C diffusion along the Σ5(310)[001] STGB in fcc Ag | RPBE (remark: the same calculation in r2SCAN missed its lab check) | carbon interstitial migration energy in the [001] direction 0.40 eV | carbon interstitial migration energy in the [1-30] direction 0.65 eV
first transition state in the wet etching of GeO2 by F⁻(aq), modeled as Ge-O bond breaking in the GeCl(OH)2-OGeH3 cluster, 3 further explicit waters, etchant at 1 mol/L, associative path; at this point: Ge-F forms | B3LYP-D4/C-PCM | Ge–O_LG distance (LG: leaving group) 1.765 Å | imaginary frequency magnitude 118 1/cm | length of the partially formed Ge-F bond 2.534 Å | attack angle relative to the bond to the leaving group 83 deg
a-In2O3, non-defective cell, melt-quench realization 3 | LAK ΔSCF on r²SCAN geometries (remark: such values missed their lab check; a learned potential made the glass) | change in the average core-level separation Eb(O 1s) − Eb(In 3d) compared with the In2O3 crystal -0.10 eV
amorphous In-Ga-Zn oxide (In:Ga:Zn = 2:1:1), O atom (of a hydroxyl; neighbours Ga at 2.02 Å (which has 3 O), In at 2.19 Å (5 O), In at 2.29 Å (7 O); H at 1.043 Å; 1.04 Å from the defect) at interstitial H (charge -1; as a hydroxyl; nearest metals Ga at 2.4 Å, In at 2.7 Å, In at 2.7 Å, In at 2.8 Å and In at 2.8 Å) | HSE06 ΔSCF on r²SCAN geometries (remark: a learned potential made the glass; metals trap two of the electrons, and in HSE06 such forms are almost never as stable as charge +1; without the cell's charged background, about 0.2 eV higher per unit of positive charge) | oxygen 1s core-level binding energy minus its mean value in the film without defects 0.56 eV